First-principles data

Calculations on a tetragonal AgAlTe₂(110)/tetragonal AgGaTe₂(110) junction, fit 4 with HSE06 (remark: this method missed its lab check) yield a band offset VBM(AgAlTe₂) − VBM(AgGaTe₂) of -0.43 eV and a band offset CBM(AgAlTe₂) − CBM(AgGaTe₂) of 0.47 eV.